Q: What does optB88-vdW on rev-vdW-DF2 geometries give for an ordered monolayer of the carboxylic acid C12H24O2 (R-COOH → RCOO* + ½ H2, R = undecyl) on bare Ni(111) substrate (1-molecule cell, 4.81 molecules/nm²) (remark: not checked against measurements)?
A: The reaction energy per molecule (from the uncoated surface and the gas, negative if favourable) is -2.23 eV.

Task: estimate the r2SCAN result for the V_Ni–H complex in NiSi2 (nickel disilicide) (Fm-3m) (H coordinated by 2 Si) (remark: not checked against measurements).
Answer: binding energy of interstitial H to the vacancy (positive if they attract, without zero-point energy) 0.73 eV and binding energy of interstitial H to the vacancy (positive if they attract, with zero-point energy) 0.71 eV